According to optB88-vdW, TiNbP₂ (space group P3̄m1, trigonal) has a N(E) within ~0.2 eV of EF of 0.874 states/eV per atom and a mean Fermi speed of 2.826 10⁵ m/s. At the r²SCAN+D4 level, GaAlO₂ (space group R3̄m, rhombohedral) (uniaxially strained by +2.4% along [11̄00]) shows a N(E) within ~0.2 eV of EF of 0.017 states/eV per atom. According to PBEsol, Ca₃GaO (space group Pm3̄m, cubic) ((001) plane strained biaxially by +0.8%) has a N(E) within ~0.2 eV of EF of 0.726 states/eV per atom. At the HSE06 level, ZrNiSi (space group P6̄2m, hexagonal) shows a N(E) within ~0.2 eV of EF of 0.316 states/eV per atom. At the PBEsol level, Sn₇Sb (space group I4̄2m, tetragonal) (cell parameters taken from Sn₇Ge) shows a N(E) within ~0.2 eV of EF of 0.460 states/eV per atom. At the BEEF-vdW level, ZrMoSe₃Te (space group P3m1, trigonal) ([11̄00], [0001] shear strain component = +3%) shows a N(E) within ~0.2 eV of EF of 0.337 states/eV per atom, an E_strained − E_unstrained of 0.255 meV/atom and a shear stress τ of 0.106 GPa. At the r2SCAN level, Ta₃VN₂ (space group P3m1, trigonal) shows a N(E) within ~0.2 eV of EF of 0.493 states/eV per atom, a ħω_p (directional average) of 5.235 eV, a Drude ħω_p (ab-plane component) of 4.913 eV, an intraband plasma frequency ωp (E ∥ c) of 5.826 eV, a mean ρ0 × λ over crystal directions of 10.69 10⁻¹⁶ Ω m² and a ρλ perpendicular to the c-axis of 11.49 10⁻¹⁶ Ω m². According to r2SCAN, SrAu2Sn2 (space group P21/m) has a N(E) within ~0.2 eV of EF of 0.408 states/eV per atom. At the LDA level, Mo3Cr (space group Immm) (-1% biaxial strain in the (001) plane) shows a N(E) within ~0.2 eV of EF of 0.671 states/eV per atom and a mean Fermi speed of 5.966 10⁵ m/s. According to HISS, Nb₃B₄ (space group Immm, orthorhombic) ((100) plane strained biaxially by -2.4%) has a N(E) within ~0.2 eV of EF of 0.220 states/eV per atom, an E_strained − E_unstrained of 27.04 meV/atom and a mean in-plane stress (negative in compression) of -18.46 GPa. At the r2SCAN level, YPtAg (space group Cmcm, orthorhombic) shows a N(E) within ~0.2 eV of EF of 0.425 states/eV per atom, a ħω_p (directional average) of 4.179 eV and a mean ρ0 × λ over crystal directions of 18.34 10⁻¹⁶ Ω m². According to PBEsol, Ba₂SrIn (space group P4mm, tetragonal) has a N(E) within ~0.2 eV of EF of 1.220 states/eV per atom, a mean Fermi speed of 2.617 10⁵ m/s, a polycrystalline shear modulus in the Voigt-Reuss-Hill approximation of 9.43 GPa, a Young's modulus E in the Hill approximation of 23.21 GPa, a single-crystal elastic constant C11 of 28.64 GPa and a single-crystal elastic constant C12 of 6.45 GPa. At the r2SCAN level, Mg₂YZn₄ (space group I4/mmm, tetragonal) shows a N(E) within ~0.2 eV of EF of 0.340 states/eV per atom. According to SOGGA, SnGe (space group Pmma, orthorhombic) (at a pressure of 2 GPa) has a N(E) within ~0.2 eV of EF of 0.082 states/eV per atom. At the PBEsol+SOC level, TiV₂Cr (space group P4/mmm, tetragonal) shows a N(E) within ~0.2 eV of EF of 1.596 states/eV per atom. According to PBEsol, LaGa₆Si (space group P4/mmm, tetragonal) (cell parameters taken from LaGa₆Al) (remark: doubtful) has a N(E) within ~0.2 eV of EF of 0.401 states/eV per atom. According to HSE06, Pt7Ni2 (space group P-31m) has a N(E) within ~0.2 eV of EF of 0.508 states/eV per atom, a spin polarisation near the Fermi level of -8.33 % and a maximum atom-resolved spin moment of 1.487 μB. According to PBEsol, NbRuRhAl (space group I4̄m2, tetragonal) has a N(E) within ~0.2 eV of EF of 0.398 states/eV per atom, a mean Fermi speed of 5.080 10⁵ m/s, a polycrystalline shear modulus in the Voigt-Reuss-Hill approximation of 89.88 GPa, a Young's modulus E in the Hill approximation of 239.3 GPa, a single-crystal elastic constant C11 of 326.1 GPa and a single-crystal elastic constant C12 of 186.1 GPa. According to r2SCAN, CaTaP₂ (space group R3̄m, rhombohedral) has a N(E) within ~0.2 eV of EF of 0.497 states/eV per atom, a mean Fermi speed of 4.574 10⁵ m/s, a ħω_p (directional average) of 4.370 eV, a Drude ħω_p (ab-plane component) of 4.995 eV, an intraband plasma frequency ωp (E ∥ c) of 2.718 eV and a mean ρ0 × λ over crystal directions of 14.11 10⁻¹⁶ Ω m². According to PBEsol+SOC, TbOF (space group P4/nmm) has a N(E) within ~0.2 eV of EF of 2.281 states/eV per atom, a maximum atom-resolved spin moment of 5.760 μB and a largest orbital moment magnitude on any atom of 1.663 μB. At the SCAN+rVV10 level, Pd₃Au (space group I4/mmm, tetragonal) ((100) plane strained biaxially by -2.25%) shows a N(E) within ~0.2 eV of EF of 1.383 states/eV per atom, a mean Fermi speed of 2.602 10⁵ m/s, an E_strained − E_unstrained of 5.309 meV/atom and a mean in-plane stress (negative in compression) of -2.915 GPa. At the HSE06 level, Pd₃Si₂ (space group R3̄m, rhombohedral) ((0001) plane strained biaxially by -1.2%) shows a N(E) within ~0.2 eV of EF of 0.307 states/eV per atom and a mean in-plane stress (negative in compression) of -3.121 GPa. According to r2SCAN, RuTaCN (space group Amm2, orthorhombic) has a N(E) within ~0.2 eV of EF of 0.486 states/eV per atom. At the rVV10 level, HfPtSSe₃ (space group P3m1, trigonal) (at a pressure of 6 GPa) shows a N(E) within ~0.2 eV of EF of 0.176 states/eV per atom. According to AM05, VTaNb (space group I4mm, tetragonal) has a N(E) within ~0.2 eV of EF of 1.497 states/eV per atom and a mean Fermi speed of 4.077 10⁵ m/s. According to PBEsol, Mg₅Sc₃ (space group I4/mmm, tetragonal) has a N(E) within ~0.2 eV of EF of 0.916 states/eV per atom, a polycrystalline shear modulus in the Voigt-Reuss-Hill approximation of 27.24 GPa, a Young's modulus E in the Hill approximation of 68.74 GPa, a single-crystal elastic constant C11 of 102.7 GPa, a single-crystal elastic constant C12 of -2.11 GPa and a single-crystal elastic constant C13 of 42.93 GPa. At the HSE06 level, Ge₆SiC (space group P3m1, trigonal) shows a N(E) within ~0.2 eV of EF of 0.061 states/eV per atom. At the HISS level, TaNi₂Ga (space group P4/mmm, tetragonal) (cell parameters taken from VNi₂Ga) shows a N(E) within ~0.2 eV of EF of 0.490 states/eV per atom and a mean Fermi speed of 6.121 10⁵ m/s. According to r²SCAN+SOC, YTiIr2Al (space group I-4m2) has a N(E) within ~0.2 eV of EF of 0.645 states/eV per atom. At the r2SCAN level, Pd2Si (space group P-62m) shows a N(E) within ~0.2 eV of EF of 0.201 states/eV per atom. According to LDA, Au₂AgNiIn₂ (space group C2, monoclinic) ((010) plane strained biaxially by +1%) has a N(E) within ~0.2 eV of EF of 0.439 states/eV per atom. At the LDA level, Ta₂NbIn (space group P4/mmm, tetragonal) shows a N(E) within ~0.2 eV of EF of 0.573 states/eV per atom.